## isolated neutral As–Xe atom pair, most stable electronic state found within the spin-unrestricted approach
scalar-relativistic r2SCAN results
net number of unpaired spins (1.4 Å apart): 1
net number of unpaired spins (1.5 Å apart): 1
net number of unpaired spins (1.6 Å apart): 1
net number of unpaired spins (1.8 Å apart): 1
net number of unpaired spins (2 Å apart): 1
net number of unpaired spins (2.2 Å apart): 1